crystal; system; functional; D(E) averaged from about 0.4 eV below to about 0.4 eV above EF [states/eV per atom]
1T-nickel ditelluride; point defect Pb_Ni, 1 of 9 replaced; LAK; 0.523